| Crystal | Case | Theory | Remark | Result |
|---|---|---|---|---|
| amorphous mixed oxide of indium, gallium and zinc in the atomic proportions 2:1:2 | O atom (bonded to 2 In and 2 Zn; 3.70 Å from the defect) at interstitial H (charge -1; as a hydroxyl; nearest metals Ga at 2.5 Å, Ga at 2.6 Å, Zn at 2.7 Å, Zn at 2.7 Å and Zn at 3.0 Å) | DFT (r2SCAN) | not checked against measurements; a learned potential made the glass; it may ionize in a larger cell; metals trap two of the electrons, and in HSE06 such forms are almost never as stable as charge +1; includes a lasting rearrangement of the glass; without the cell's charged background, about 0.2 eV higher per unit of positive charge; with the core hole its sign may differ | ΔE_B(O 1s, initial state) with respect to the pristine-film O average 0.07 eV; initial-state contribution to the O 1s binding energy shift, referenced to the same atom with no defect present -0.08 eV |
| surface reaction Ti(CH3)Br3* + H* → TiBr3* + CH4* on the Al-terminated Al3Ti(110) surface | - | rev-vdW-DF2 | this method puts whole depositions too far uphill; the program warned about an electronic state | energy of reaction with all species adsorbed separately -0.22 eV |